DFT results

Al<sub>2</sub>Se<sub>5</sub> (space group I4/m), uniaxial strain ε = -1% along [100] / AM05 / cell volume per atom: 24.1 Å³ per atom
As<sub>4</sub>Te<sub>3</sub> (space group R-3m) / PBEsol (remark: without LO-TO splitting) / highest-frequency Γ mode without LO–TO splitting: 217 cm⁻¹